formula; symmetry; functional; remark; result
triclinic C26H32N4NiO4P2S4; P-1, triclinic; r2SCAN+rVV10; -; average Bader charge of S -0.94 e
cubic La3Pd6Ga2; Im-3m, cubic; r2SCAN; -; computed band gap 0.00 eV
Fr3NaCd2F9; P-3m1; r2SCAN; -; Fermi-level density of states g(EF) in the presence of SOC 0.41 per eV per atom
tetragonal AuSn3Se4; I4/mmm, tetragonal; r2SCAN+rVV10; -; "average Bader charge of Au 0.09 e; average Bader charge of Sn 0.96 e; average Bader charge of Se -0.74 e"
orthorhombic LaPd5As2; Immm, orthorhombic; r2SCAN; -; "imaginary part of the interband dielectric function at 3 eV 10; imaginary part of the interband dielectric function at 5 eV 6.1"
Ba5GeO4Br6; C2/c; r2SCAN+rVV10; -; enthalpy of formation -2.67 eV atom⁻¹
NiRh2O6; P-31m; r2SCAN+U; -; "nearest-neighbour Rh–O distance 1.95 Å; nearest-neighbour Ni–O distance 2.05 Å"
monoclinic PtCrSe4; C2/m, monoclinic; r2SCAN+rVV10; -; volume 20.6 Å3/atom
monoclinic AgF; P21/m, monoclinic; r2SCAN; -; nearest-neighbour Ag–F distance 2.43 Å
monoclinic Sr5YSe6; C2/m, monoclinic; r2SCAN+rVV10; -; "n(Y 4d) per atom summed over filled states 1.9; n(Se 4p) per atom summed over filled states 5.3; occupied Se 4p band center relative to the Fermi level -4.29 eV"
monoclinic Rb2BeCl4; P21/m, monoclinic; r2SCAN+rVV10; -; "electric field gradient (EFG) Vzz at beryllium nuclei 0.105 ×10²¹ V/m²; EFG asymmetry (Be) 0.31; magnitude of e²qQ/h at the Be site 0.134 MHz; highest-frequency Be NQR line 0.068 MHz"
CsInPo2; I4/mcm; r2SCAN+rVV10; -; enthalpy of formation -0.75 eV atom⁻¹
rhombohedral Fr2LiAl3F12; R-3m, rhombohedral; r2SCAN; -; r2SCAN band gap without spin-orbit coupling 8.02 eV
orthorhombic SrAu2In4; Cmmm, orthorhombic; r2SCAN; -; worst-axis resistivity scaling figure of merit ρ0 × λ 25.6 ×10⁻¹⁶ Ω m²
hexagonal TiPdAs; P-62m, hexagonal; r2SCAN; -; "Ti 3d contribution to N(EF) in states per eV per Ti atom 0.31; Pd 4d contribution to N(EF) in states per eV per Pd atom 0.031; As 4s contribution to N(EF) in states per eV per As atom 0.003; As 4p contribution to N(EF) in states per eV per As atom 0.018"
tetragonal YAgIn2; I4/mmm, tetragonal; r2SCAN; metallic, and in good metals electrons carry most of the heat; "κel at 300 K from the Wiedemann–Franz relation 42 W/mK; bulk modulus divided by modulus of rigidity 1.90; P-wave velocity VP 3.90 km s⁻¹; transverse sound velocity 2.17 km s⁻¹; average sound speed v_avg 2.41 km s⁻¹; θD 253 K; minimum lattice contribution to the thermal conductivity 0.57 W/mK"